* Zn3GaAl5Se10S2 [C2, #5]: r2SCAN+rVV10 net magnetization 0.0 Bohr magnetons per atom
* RbHf2N3 [I4/mmm, #139]: r2SCAN meta-GGA net magnetization 0.0 Bohr magnetons per atom
* TlIn4O5(OH)Cl4 [Cmc2_1, #36]: optB86b-vdW net magnetization 0.0 Bohr magnetons per atom
* NbNiTe2 [Pmna, #53]: r2SCAN+rVV10 net magnetization 0.0 Bohr magnetons per atom